DFT results

Mo [Im-3m, no. 229], substitutional Sb (SbMo) | DFT-r2SCAN (remark: the same calculation in PBEsol missed its lab check) | relaxation volume: 3.7 Å³ | slope of the formation energy with tensile biaxial strain in the (110) plane: -69 meV/% | slope of the formation energy with tensile strain under uniaxial stress along [100]: -32 meV/%
the first transition state in the aqueous cleavage of the Si-O bond of Si(CH3)2F-OSiH3 (a cluster model of a low-k organosilicate) by F⁻, 3 further explicit waters, etchant at 1 mol/L, associative path; at this point: Si-F forms | B3LYP-D4/C-PCM | Si-O distance (bond to the leaving group): 1.659 Å | magnitude of the imaginary frequency: 81 cm-1 | Si-F distance (forming bond): 2.314 Å | angle between the forming bond and the bond to the leaving group: 80 degrees
clean Cu(111), surface Cu atom (bonded to H and 9 Cu, and to Si of the adsorbate; 0.1 Å above the adsorbate-free surface's top heavy atom; one of 4 alike) beside intact adsorbed trisilylamine, at a coverage of 1.14/nm² | RPBE ΔSCF on r²SCAN+rVV10 geometries (remark: its lab check passed, but had no case like this) | core-level Cu 2p3/2 binding energy (from the Fermi level, calibrated to one measured line): 933.31 eV | core-level Cu 2p3/2 binding-energy shift (relative to the substrate's own line): 0.50 eV
gas-phase reaction RuCl3 + H2 → RuHCl2 + HCl | ωB97M-V//PBE0-D3(BJ) (remark: not checked against measurements; unsure, as CCSD(T) disagrees; oxidative addition wasn't searched) | activation enthalpy at 298 K (one step, from separated reactants): 65.6 kJ/mol | Gibbs energy of activation at 298 K and 1 bar (one step, from separated reactants): 100 kJ/mol | Gibbs energy of activation at 500 K and 1 bar (one step, from separated reactants): 124 kJ/mol | Gibbs energy of activation at 700 K and 1 bar (one step, from separated reactants): 148 kJ/mol
reduced-density amorphous InGaZnO4 (ρ = 5.24 g cm⁻³), O atom (neighbours Zn at 1.81 Å (which has 3 O), Ga at 1.83 Å (4 O), In at 2.10 Å (4 O); 3.99 Å from the defect) at an O vacancy holding one H (charge +1; as H on metal; the missing O was bonded to 2 In and 1 Ga; nearest metals In at 2.0 Å, Ga at 2.0 Å, In at 2.1 Å, Ga at 3.0 Å and In at 3.5 Å) | HSE06 on r²SCAN geometries (remark: such values missed their lab check; a learned potential made the glass) | quadrupole coupling C_Q of ¹⁷O: 5.94 MHz | field-gradient asymmetry η: 0.12
Be + Pb system (two neutral atoms in free space), lowest state found, referenced to the free atoms | scalar-relativistic LDA (remark: not checked against measurements; lacks spin-orbit coupling, which matters here) | interaction energy (1.4 Å apart): 9.726 eV | interaction energy (1.5 Å apart): 6.030 eV | interaction energy (1.6 Å apart): 3.417 eV | interaction energy (1.8 Å apart): 0.302 eV | interaction energy (2 Å apart): -1.126 eV | interaction energy (2.2 Å apart): -1.659 eV
the reaction MoCl5* → MoCl4* + Cl* on Mo/N-terminated β-Mo2N(001) | rev-vdW-DF2 (remark: it probably has a faster way to split) | Mo-Cl distance in the transition state (breaking bond): 2.90 Å | magnitude of the transition state's imaginary frequency (rigid slab): 89 cm-1 | net Bader charge on the adsorbate in the transition state: -1.46 e | zero-point correction to the forward barrier: -0.02 eV
Co at the Σ7 (321) symmetric tilt boundary with a [-111] tilt axis in bcc tungsten, W-site substitution, solute areal density 5.32 nm⁻² | DFT-r2SCAN (remark: the solute changed the boundary's structure; the functionals differ on the solute's moment) | magnetic moment of the Co solute: 0.86 μB
Cp overlayer on the mixed Ni/Si-terminated (111) face of NiSi, in-plane cell area 1.16 nm² | optB88-vdW//rev-vdW-DF2 (remark: not checked against measurements) | mean formation energy per adsorbate (0.9 per nm², against CH4(g) and H2(g)): 4.32 eV | mean formation energy per adsorbate (1.7 per nm², against CH4(g) and H2(g)): 4.37 eV | mean formation energy per adsorbate (2.6 per nm², against CH4(g) and H2(g)): 4.38 eV | mean formation energy per adsorbate (5.2 per nm², against CH4(g) and H2(g)): 5.56 eV
reaction Rh(cod)* + O* → Rh(cyclo[CH2CH2CHCHCH2CHCHCH])* + OH* on Rh(111), cod: 1,5-cyclooctadiene | rev-vdW-DF2 (remark: this method puts whole depositions too far uphill) | reaction energy (each species adsorbed separately): 0.40 eV
cleavage of the Sn–O bond by aqueous HF2⁻ in the Sn(OH)3-OSn(OH)3 cluster model of SnO2, 1 further explicit water, etchant at 1 mol/L, a path on which the metal first binds the new group | ωB97M-V/SMD//B3LYP-D4 (remark: this method missed its lab check; the change with temperature is unreliable; the metal has fewer neighbors than in many solids, so may react far more easily than its film; the metal may hold too few waters; with so few waters the separated reactants lie too high, so the etchant seems too reactive; ωB97M-V's barriers on metals are below measured ones; forms with a further bridge, which can be much lower, were left out) | Gibbs energy barrier at 80 °C (largest rise from the reactants or any minimum reached first): 45.3 kJ/mol | log10 of the Eyring rate per bond in s⁻¹ (80 °C, 1 mol/L of etchant): 6.2
w-ZnO(10-10) (wurtzite) following HCl adsorption on the clean surface to θ = 6.0 nm⁻², removal of one surface atom as ZnCl2(g), surface area of 1.34 nm² per cell | RPBE//r²SCAN+rVV10 (remark: not checked against measurements; an upper bound) | removal energy (at the easiest site found, with any ligands taken from the surface): 0.50 eV
Os2Al3-type Ru2Al3(110) with a flat, clean surface, 155 Å² surface cell | LAK + Boltzmann transport (remark: the same calculation in r2SCAN missed its lab check on pure metals) | diffuseness 1 - p of electron scattering (share of drift momentum lost, 0 if specular): 0.407 | added resistivity times thickness per surface of a thick film (averaged over current directions): 20.90 μΩ cm nm | added resistivity times thickness per surface of a thick film (current along [1-10]): 14.03 μΩ cm nm | added resistivity times thickness per surface of a thick film (current along [001]): 27.78 μΩ cm nm | diffuseness 1 - p of electron scattering (share of drift momentum lost, 0 if specular) (before relaxation): 0.424 | added resistivity times thickness per surface of a thick film (if it were fully diffuse): 51.29 μΩ cm nm
zinc-blende GeSi, Si self-interstitial (Si_i), ordered alloy phase, net charge -1, electron spin 1/2, defect symmetry close to C1 | r²SCAN on HSE06 geometries (remark: the state is in doubt; probably depends on the cell's size) | net spin on all the Ge atoms: 0.45 electrons | net spin on all the Si atoms: 0.55 electrons
amorphous Al2O3 with 7.2 OH/nm², reaction PhSH → SPh* + H* (by S-H scission; PhSH = benzenethiol), 1.11 nm² supercell, gas pressure 10 Pa | transition-state theory on optB88-vdW//r²SCAN+rVV10 (remark: r2SCAN+rVV10 missed its lab check on sticking probabilities; one patch of a glass that a learned potential made; the product can fall back, so it assumes a further step that takes 1 s; the slab has a lower form; with estimated vibrations) | log10 of the net rate per site in s⁻¹, ignoring competing reactions (150 °C): -4.2 | log10 of the net rate per site in s⁻¹, ignoring competing reactions (250 °C): -6.2 | log10 of the net rate per site in s⁻¹, ignoring competing reactions (350 °C): -7.7 | log10 of the net rate per site in s⁻¹, ignoring competing reactions (450 °C): -8.7
the reaction 4 Ru(acac)3(g) + 26 Al(CH3)2Cl(g) + 12 H2(g) → Ru4Al13(s) + 13 Al(CH3)Cl2(g) + 6 CH3CCC(CH3)O(g) + 6 CH3CHO(g) + 6 CH3CCH(g) + 39 CH3(g) + 12 H2O(g), acac: acetylacetonate | RPBE//rev-vdW-DF2 (remark: this method missed its lab check, putting depositions too far uphill) | electronic reaction energy: 72.37 eV | reaction free energy with each gas at 1 bar (200 °C): 39.36 eV | reaction free energy with each gas at 1 bar (300 °C): 33.12 eV | reaction free energy with each gas at 1 bar (400 °C): 26.97 eV